DFT results

r2SCAN+U gives iron pyroborate in P$\bar{1}$, #2 a stiffness matrix element C$_{45}$ of -10.6 GPa, a stiffness matrix element C$_{46}$ of 8.7 GPa and a stiffness matrix element C$_{56}$ of -7.3 GPa.
r²SCAN gives HoPdIn in P$\bar{6}$2m, #189 a bulk modulus of 98 GPa.
r²SCAN predicts that Cr$_6$RuSi in Pm$\bar{3}$, #200 has a bulk modulus of 121 GPa.
r²SCAN gives Np₆PuN₁₂ in R-3 a net magnetic moment μ of 0.7 μB per atom.
r²SCAN gives Mn$_5$Co$_2$ in R$\bar{3}$m, #166 a V$_{zz}$(Co) of 0.45 ×10²¹ V/m², an asymmetry parameter of the electric field gradient at Co of 0.03, a magnitude of the Co quadrupole coupling constant of 4.58 MHz and a highest Co NQR frequency of 0.980 MHz.
r²SCAN gives Pd$_3$Pt$_4$In in C2/m, #12 a V$_{zz}$(In) of -1.10 ×10²¹ V/m², an asymmetry parameter of the electric field gradient at In of 0.05, a magnitude of the In quadrupole coupling constant of 20.6 MHz and a highest In NQR frequency of 3.43 MHz.
r²SCAN predicts that DyAuAl in Pnma, #62 has a ⟨q$_{Bader}$⟩(Dy) of 1.61 e, a ⟨q$_{Bader}$⟩(Au) of -2.83 e and a ⟨q$_{Bader}$⟩(Al) of 1.22 e.
r2SCAN shifted to the HSE06 gap gives Fr$_2$RbZrOF$_5$ in I4mm, #107 a direct absorption onset at α = 1 μm⁻¹ of 6.30 eV, a theoretical onset energy in excess of the band gap E$_g$ of 0.32 eV, a direct absorption onset at α = 10 μm⁻¹ of 7.37 eV, a coefficient of direct absorption for 589 nm light of 0.00 per μm and an ideal solar cell efficiency η (thickness L = 0.5 μm, direct absorption) of 0.0 %.